Simulation summary

- cyclo[C(CHCH)CCHCHCH](ads) + O(ads) → cyclo[C(CCH)CCHCHCH](ads) + OH(ads) on Ir(211): rev-vdW-DF2 (remark: not checked against measurements) energy of reaction with all species adsorbed separately -0.05 eV
- bare Ru(0001), reaction NMe2* → NMe* + CH3* (ligand's decomposition on a metal; following HNMe2 → NMe2* + H), 1.01 nm² cell: rev-vdW-DF2//r2SCAN+rVV10 (remark: not checked against measurements) reaction energy (ΔE_rxn) -0.90 eV, reaction energy for forming the product at the most favourable site found -1.00 eV
- CN(ads) → C(ads) + N(ads) over Si-terminated TaSi2 (10-12): RPBE//rev-vdW-DF2 (remark: not checked against measurements; the surface itself rearranges) energy of reaction with all species adsorbed separately -0.41 eV
- fluorine transfer from adsorbed SiH2F2 to the Si-terminated (10-11) surface of hexagonal MoSi2 to form adsorbed SiH2F: RPBE//rev-vdW-DF2 (remark: not checked against measurements; the surface itself rearranges; a pose with a barely broken bond is lower) energy of reaction with all species adsorbed separately 0.09 eV
- clean Si0.5Ge0.5(001)-(2×1) surface of a layer commensurate with the silicon lattice (−2.0% in-plane strain), reaction P (adatom) + Si (top layer) → P (top layer) + Si (adatom) (an adatom's exchange into the top layer), surface supercell of 2.36 nm²: r2SCAN+rVV10 (remark: not checked against measurements; one random arrangement of the alloy) reaction energy (ΔE_rxn) 0.13 eV, reaction energy for forming the product at the most favourable site found -0.01 eV
- Si(111), with one H on each top Si atom, etch step (*Si)SiCl3 + Cl2(g) → *SiCl + SiCl4(g) (Cl2 breaking the last Si-Si back bond; once the site has reacted with 2 HCl), 1.15 nm² cell: HSE06-D3(BJ)//r2SCAN+rVV10 (remark: not checked against measurements) reaction energy at infinite separation of both reactants and products -3.19 eV
- dissociation of adsorbed SiCl into adsorbed Cl and Si on Mo(110): optB88-vdW//rev-vdW-DF2 (remark: not checked against measurements) energy of reaction with all species adsorbed separately -0.84 eV
- splitting of adsorbed cyclo[CH(SiCl3)CHCHCHCH] into adsorbed Cp and adsorbed SiCl3 on the Si-terminated (10-12) facet of NbSi2: optB88-vdW//rev-vdW-DF2 (remark: not checked against measurements) energy of reaction with all species adsorbed separately -0.21 eV
- the reaction CCCC* → 2 C2* on Al-terminated Al3Ti(110): optB88-vdW//rev-vdW-DF2 (remark: not checked against measurements) energy of reaction with all species adsorbed separately 0.28 eV
- SiO2 in the amorphous state, reaction Si-O + HCl → Si-Cl + H-O of one molecule with one Si-O bond, for one 1.62 Å Si–O bond chosen for its low-energy transition state, attacked Si coordinated by 4 O, leaving O by 2 Si, Si–O–Si angle 128°: PBE0-D3(BJ) on r2SCAN+rVV10 geometries (remark: the same calculation in r2SCAN+rVV10 missed its lab check on reaction energies; a learned potential made the glass) E(product) − E(empty glass) − E(free molecule) 0.60 eV
- dissociation of adsorbed SiH2I into SiHI* and H* on Si-terminated t-WSi2(112) (tetragonal): optB88-vdW//rev-vdW-DF2 (remark: not checked against measurements) energy of reaction with all species adsorbed separately -0.37 eV
- CH3CHCH2* → CH3CHCH* + H* on N/Ti-terminated TiN(100): RPBE//rev-vdW-DF2 (remark: not checked against measurements) energy of reaction with all species adsorbed separately 0.97 eV